First-principles data

Compound	Case	Functional	Remark	Result
Ar + Te system (two neutral atoms in free space)	spin-polarized (unrestricted), lowest state found	scalar-relativistic r2SCAN	-	S² expectation value at an internuclear distance of 3.25 Å 2.01; S² expectation value at an internuclear distance of 3.5 Å 2.01
cleavage of the Si–O bond by aqueous F⁻ in the Si(OH)F₂-OSi(OH)₃ cluster model of SiO₂	microsolvated by 3 extra waters, 1 mol/L etchant, associative route	ωB97M-V/SMD//B3LYP-D4	this method missed its lab check	electronic energy of the reactant complex relative to the isolated reactants -86.9 kJ mol⁻¹; ΔE‡_el (separated reactants → TS1, Si-F bond formation) -76.7 kJ mol⁻¹; electronic energy ΔE of the first intermediate (an adduct) with the separated reactants as zero -113.1 kJ mol⁻¹; electronic energy of the second transition state (formation of the Si–O bond) with respect to the isolated reactants -74.4 kJ mol⁻¹; electronic energy of the addition intermediate Int2 relative to the separated-reactant asymptote -89.8 kJ mol⁻¹; electronic energy of the third transition state relative to the separated reactants (Si-O breaks and 3 H transfers) -41.9 kJ/mol
a-InGaZnO (In:Ga:Zn = 4:1:1)	In atom (bonded to 5 O; to 6 O without the defect; 3.98 Å from the defect) at an O vacancy holding two H (charge +2; as one H on metal and a hydroxyl; the missing O was bonded to 3 In and 1 Ga; nearest metals In at 2.2 Å, In at 2.2 Å, In at 2.3 Å, Ga at 2.4 Å and In at 3.1 Å)	HSE06 on r2SCAN geometries	such values missed their lab check, which had only other elements; a learned potential made the glass; the sign means little, as η is near 1	¹¹⁵In C_Q 248 MHz
Mo((CH3)3CN)(N(CH3)2) adsorbed on Mo(321)	-	optB88-vdW//rev-vdW-DF2	the same calculation in rev-vdW-DF2 missed its lab check; a ligand is bound by another atom than usual	formation energy relative to Mo(s), CH₄(g), NH₃(g) and H₂(g) 1.52 eV
B at a subsurface interstitial site of Al(111)	2.0 B/nm², most stable site at depth ≤ 2.15 Å	rev-vdW-DF2	this method missed its lab check on pure metals; reference state: a whole plane shifted sideways, so it may depend on the slab's size	relative energy (on-surface boron taken as zero) -0.18 eV
bare W(110)	tetrakis(dimethylamido)hafnium adsorbed on a full inhibitor layer of ethanol (bound by EtOH → C2H5O* + ½ H2; 6.7 per nm²), 1.48 nm² cell	r2SCAN+rVV10	-	nearest-neighbor distance from the molecule's Hf to inhibitor H 3.27 Å; height of the precursor Hf atom above the topmost heavy atom of the undisturbed layer 3.2 Å; net Bader charge on the adsorbed molecule 0.02 e
Pca2_1 Hf₀.₅Zr₀.₅O₂ (001) slab in vacuum (3 cation layers)	polar c axis, alternating Hf/Zr planes, 1 × (F⁻ added to the positive face, O → F on the negative face) per 26 Å² surface cell	r2SCAN+rVV10	not checked against measurements	surface energy per unit area (mean of both faces, relative to the crystal and free HF and H2O at 0 K) 1.25 J m⁻²; E − E_ref (ref.: bulk monoclinic P21/c with isolated HF and H₂O at 0 K) 729.8 meV per cation; energy of the parent bulk crystal relative to the bulk monoclinic (P21/c) phase 39.3 meV per cation; ΔE per added surface charge pair vs. the bare slab (HF consumed, H₂O released, ΔE < 0 is favorable) -4.259 eV; vacuum level difference between the polar faces (positive minus negative) -1.34 eV; change in ionization potential relative to the bare film (from the bulk VBM, averaged over both surfaces) -0.01 eV
bare (001) surface of the monoclinic polymorph of WO₃	ordered monolayer of the thiol C6H5F9S (R-SH → RS* + H*, R = 1H,1H,2H,2H-perfluorohexyl, H* on a surface anion)	r2SCAN+rVV10 on rev-vdW-DF2 geometries	not checked against measurements; a small difference, which magnifies errors; at one density or more, protons moved, so the layer isn't quite the equation's product	grafting energy per additional molecule between grafting densities of 1.84 and 3.69 nm⁻² (negative = favourable) -1.6 eV